Simulation summary

formula; symmetry; system; functional; remark; surface energy [J/m2]
ScZnAlO₄ (112̄0) surface; R3m, #160; thickness t = 6.4 Å; SevenNet-0 (machine-learned potential); -; 1.03
ordered Hg₀.₅Zn₀.₅S₀.₅Se₀.₅ (112̄0) surface; R3m, #160; thickness t = 8.1 Å; Stillinger-Weber (force field); -; 0.79
ordered Mg₀.₅Hg₀.₅Se (112̄0) surface; R3m, #160; thickness t = 10.7 Å; SevenNet-0 (machine-learned potential); -; 0.30
ordered YSc₀.₅Al₀.₅N₂ (112̄0) surface; R3m, #160; thickness t = 4.9 Å; PET-OMAD-S (machine-learned potential); -; 2.45
PdCo₂ (101̄0) surface; P3̄m1, #164; thickness t = 4.6 Å; GGA-PBE; -; 1.88
CsSeO₄ (001) surface; I4₁/amd, #141; thickness t = 10.9 Å; GGA-PBEsol; -; 0.10
Fe₃C₂ (110) surface; I4/mmm, #139; thickness t = 4.0 Å; GGA-PBE; -; 0.77
HfTiO4; Pmc21; (110) surface, 10.7 Å film; SevenNet-0 (machine-learned potential); doubtful; 0.48
W₆C₅ (110) surface; C2/m, #12; thickness t = 13.1 Å; DFT-LDA; doubtful: it includes the strain energy of another functional's geometry; 2.47
B2 nickel monoaluminide (110) surface; Pm3̄m, #221; thickness t = 16.4 Å; revPBE; -; 1.67
CsBiF6; R-3; (11-20) surface, 12.0 Å film; GGA-PBE; doubtful: it includes the strain energy of another functional's geometry; 0.07
trigonal tellurium (0001) surface; -; thickness t = 8.0 Å; DFT-LDA; -; 0.82
Ca2N; R-3m; (11-20) surface, 3.6 Å film; CHGNet 0.3.0 (machine-learned potential); -; 0.42
D022 tantalum trialuminide (100) surface; -; thickness t = 7.7 Å; PET-MAD-S 1.6 (machine-learned potential); -; 2.20
GaAl2P3; Imm2; (010) surface, 11.6 Å film; PET-OMat-S (machine-learned potential); -; 0.92
CuPt-ordered InP₀.₅As₀.₅ (112̄0) surface; -; thickness t = 6.3 Å; SevenNet-l3i5 (machine-learned potential); -; 0.51